Calculated properties

Crystal; Case; Method; Remark; Average interatomic distance in the bonds that stretch [angstrom]
α-cristobalite SiO2(101) with 4.9 single silanols per nm²; "band of the Si-O stretch of O bonded to B and Si (mixed with the B-O stretch of OH bonded to B and Hf; one mode per cell) at the reacting site after the step B-O-H* + HfCl4 → B-O-HfCl3* + HCl (earlier: BCl3 binds at O-H and loses Cl as HCl, then H2O replaces the grafted group's Cl with OH, releasing HCl (twice)), 1.6 nm² cell"; rev-vdW-DF2; the product may have lower forms; 1.631